Simulation summary

LDA run on tetragonal Bi2LuY (P4/mmm, #123) finished: lowest zone-centre optic mode frequency (negative when imaginary) = 46.00 1/cm
PET-MAD-S 1.6 (machine-learned potential) run on tetragonal B7N4P3 (I-4m2, #119) finished: lowest zone-centre optic mode frequency (negative when imaginary) = 195.0 1/cm